When the etch step (*O)3SiF + H2O(g) → (*O)2SiF(OH) + *OH (H2O breaking the Si-O back bond) on α-cristobalite SiO2(101) with 4.9 NH2 per nm² (1.63 nm² cell) is calculated with transition-state theory on HSE06-D3(BJ)//r2SCAN+rVV10 with a CCSD(T) cluster correction (remark: r2SCAN+rVV10 missed its lab check on barriers; the surface is metastable, as it has a lower form), the log10 of the reaction rate per free site in s⁻¹ from the gas phase at 1 Torr and 25 °C is -17.5, the log10 of the reaction rate per free site in s⁻¹ from the gas phase at 1 Torr and 250 °C is -9.4, the log10 of the reaction rate per free site in s⁻¹ from the gas phase at 1 Torr and 600 °C is -5.0, the log10 k (k in s⁻¹, reaction from the adsorbed state, 25 °C) is -14.3, the log10 k (k in s⁻¹, reaction from the adsorbed state, 250 °C) is -3.2 and the log10 k (k in s⁻¹, reaction from the adsorbed state, 600 °C) is 2.7.
When Nb (columbium) (Im-3m, no. 229) (stretched along [100], otherwise unconstrained) is calculated with r2SCAN meta-GGA (remark: past the first instability in r2SCAN), the strain energy at 5% tensile strain is 21.2 meV atom⁻¹.
We ran r2SCAN meta-GGA on the La_Hf-N_O complex in ordered Hf0.5Zr0.5O2 (Pc, no. 7) (polar orthorhombic phase, alternating Hf/Zr (001) layers, charge state 0, O site coordinated by 2 Hf (2.12–2.24 Å) and 2 Zr (2.15–2.26 Å)) (remark: such values missed their lab check) and found that its initial-state O 1s BE shift vs. pristine bulk (one atom at 3.1 Å from the defect center, lower-valued of 2 distinct environments there) is -0.28 eV, its initial-state O 1s core-level binding energy shift relative to the pristine crystal for an atom 3.1 Å from the defect center (higher value of 2 inequivalent site types at that distance) is -0.08 eV, its defect-induced change in the 1s binding energy of one oxygen atom 3.2 Å from the center of the defect (initial-state model, relative to the perfect crystal) is -0.17 eV, its defect-induced change in the 1s binding energy of one oxygen atom 3.3 Å from the center of the defect (initial-state model, relative to the perfect crystal) is 0.00 eV, its defect-induced change in the 1s binding energy of one oxygen atom 3.6 Å from the center of the defect (initial-state model, relative to the perfect crystal) is -0.17 eV and its defect-induced change in the 1s binding energy of one oxygen atom 5.4 Å from the center of the defect (initial-state model, relative to the perfect crystal) is 0.25 eV.
When Cd–S bond scission in Cd(OH)(H2O)2-SH, a molecular model of CdS, via acidic hydrolysis with H3O⁺ in water (3 additional explicit water molecules, 1 M etchant, hydrolysis) is calculated with B3LYP-D4/C-PCM (remark: this method missed its lab check; the metal has fewer neighbors than in many solids, so may react far more easily than its film; the metal may hold too few waters; ωB97M-V's barriers on metals are below measured ones), the Gibbs energy change at 25 °C on going from the structure at the foot of the ωB97M-V barrier to the one at its top is 57.3 kJ/mol.
We ran r2SCAN ΔSCF on r2SCAN+rVV10 geometries on an O atom (in CHO2; bonded to C, and to Hf of the surface) of reacted HCOOH (split into CHO2 (on Hf) and H (on N)) on aminated monoclinic HfO2(001) slab with 3.8 NH2 and 3.8 OH per nm², both in bridge sites (θ = 0.95 nm⁻²) (remark: not checked against measurements; the surface is metastable, as it has a lower form; other products may be lower) and found that its ΔBE(O 1s) vs. O bonded to C in HCOOH(g) is -1.78 eV, its initial-state contribution to the O 1s core-level shift relative to O bonded to C in gas-phase HCOOH is 0.28 eV and its final-state contribution to the O 1s core-level shift relative to O bonded to C in gas-phase HCOOH is -2.06 eV.
When an O atom (bonded to 2 Ga and 1 Zn at 1.87 to 2.02 Å) in amorphous oxide with a metal composition of In:Ga:Zn = 1:1:4 (quenched, defect-free, sample ID 6) is calculated with r2SCAN meta-GGA (remark: such values missed their lab check; a learned potential made the glass), the ¹⁷O C_Q is 4.49 MHz and the EFG tensor asymmetry is 0.69.
We ran HSE06-D3(BJ)//r2SCAN+rVV10 on the etch step (*Ge)Ge(OH)3 + H2O(g) → *GeH + Ge(OH)4(g) (H2O breaking the last Ge-Ge back bond; once the site has reacted with 2 H2O) on (2×1) Ge(100) with one hydrogen atom chemisorbed on each atom of the surface dimers (computational cell spanning 1.28 nm² in the surface plane) (remark: its k-points omit Γ, so the gap may be too wide) and found that its computed initial thin-slab band gap including surface states is 1.86 eV, its highest occupied level of the slab relative to the vacuum level before reaction is -5.09 eV, its slab conduction band minimum (CBM) including surface states, relative to vacuum, before reaction is -3.23 eV and its computed thin-slab band gap including surface states at the transition state is 1.71 eV.
We ran PBE0-D3(BJ)//ωB97X-D3(BJ) on the gas-phase ligand exchange Cu(P(CH3)3)(acac) + Al(CH3)3 → Cu(P(CH3)3)(CH3) + Al(acac)(CH3)2 (acac: acetylacetonate) (remark: not checked against measurements; a far lower saddle may exist) and found that its activation enthalpy at 298 K relative to the separated reactants on the singlet surface is -35.8 kJ/mol.
When the decomposition of surface-bound CHCHO to surface-bound CHCO and hydrogen adatom on Ir(100) is calculated with harmonic transition-state theory on r2SCAN+rVV10//rev-vdW-DF2 (remark: the same calculation in rev-vdW-DF2 missed its lab check on barriers; the saddle has no imaginary mode on a rigid slab; the saddle is mainly another motion than the bond's breaking), the log10 of the forward rate constant in s⁻¹ at 200 °C is 6.3, the log10 of the forward rate constant in s⁻¹ at 300 °C is 7.5, the log10 of the forward rate constant in s⁻¹ at 400 °C is 8.3 and the base-10 logarithm of the per-site reverse rate constant in s⁻¹ at 300 °C and unit coverages is 4.0.
We ran r2SCAN+rVV10 on rev-vdW-DF2 geometries on an ordered monolayer of the amine C8H19N (R-NH2 → RNH2*, R = octyl) on bare CoSi2(111), ending in a Si-Co-Si trilayer (remark: not checked against measurements; a small difference, which magnifies errors; at one density or more, not every molecule is bonded to the surface) and found that its ΔE per added molecule (3.28 → 4.10 molecules/nm², ΔE < 0 favorable) is -0.9 eV and its ΔE per added molecule (4.10 → 5.47 molecules/nm², ΔE < 0 favorable) is 0.0 eV.
We ran RPBE on interstitial F at the NiAl(110)/N-terminated wurtzite AlN(000-1) coincidence interface (areal solute density 1/0.93 nm⁻², commensurate 8:11 surface cells, θ = 12.4°, ε(AlN) = 3.7%, -2.7%) (remark: the same calculation in r2SCAN missed its lab check; an idealized interface, with no sites tried inside the AlN; a lower, rearranged form on a fracture surface isn't counted; the conductor would break within itself first) and found that its Rice-Wang embrittlement energy per solute atom, signed negative for embrittlers and positive for cohesion enhancers, solute ending up on the NiAl fracture surface is -1.38 eV.
We ran optB86b-vdW on r2SCAN geometries on Pd_C in MoC (molybdenum monocarbide) (P-6m2, no. 187) (chemical-potential range limited by precipitation of the pure elements or by vacancies forming spontaneously, without other compounds as competing phases) (remark: not checked against measurements) and found that its dissolution energy of Pd from bulk Pd (Mo-rich) is 6.34 eV and its dissolution energy of Pd from bulk Pd (C-rich) is 6.79 eV.
We ran r2SCAN on HSE06 geometries on Li_Mg in MgO (magnesium monoxide) (charge +1, spin 1, about Cs symmetry, nucleus: O with 6 Mg at 2.06 to 2.13 Å, 2.95 Å from the atom with the most spin, mean of 2 alike) (remark: HSE06, which gave the structure, may spread the hole too far; in a test radical the isotropic part was over 25% off the all-electron value) and found that its ¹⁷O isotropic hyperfine coupling constant is -1.72 MHz and its A_dip(¹⁷O) (A∥ = A_iso + 2A_dip) is -2.97 MHz.
We ran HISS on Cu_i in zinc-blende Si0.5Ge0.5 (ordered-alloy cell, N↑ − N↓ equivalent to 0 μB with defect charge +1 and 1 μB with defect charge 0) (remark: such values missed their lab check) and found that its relaxation energy in charge state +1, from the equilibrium geometry of charge state 0 is 0.02 eV, its Huang–Rhys S of the final charge state +1 after a vertical transition at the geometry of charge state 0 is 0.50, its ħω_eff, charge state q = +1, along the +1/0 configuration coordinate is 32 meV, its relaxation energy in charge state 0, from the equilibrium geometry of charge state +1 is 0.01 eV, its Huang–Rhys S of the final charge state 0 after a vertical transition at the geometry of charge state +1 is 0.48 and its ħω_eff, charge state q = 0, along the +1/0 configuration coordinate is 31 meV.
We ran ωB97X-D3(BJ) on the reactant complex (RC) of the protolysis WCl5(g) + PH3(g) → W(PH2)Cl4(g) + HCl(g) (calculated as a doublet) and found that its H-Cl internuclear distance for the bond formed in going from reactants to products is 3.12 Å and its H–Cl Mayer BO (bond made in the reaction) is 0.00.
We ran GGA-PBEsol on N diffusion along the coincidence interface of Cu(111) with N-terminated TiN(111) (periodic interface cell with 4:3 surface cells, 30° between the lattices, TiN strain -2.4% × -2.4%) (remark: the same calculation in r2SCAN missed its lab check; an idealized interface) and found that its sum of migration energy along [-101] and any defect formation energy is 1.03 eV, its sum of migration energy along [1-21] and any defect formation energy is 1.03 eV, its activation energy in the easiest direction minus the bulk value is -0.05 eV and its activation energy in the easiest direction minus the bulk value, plus the segregation energy is -0.10 eV.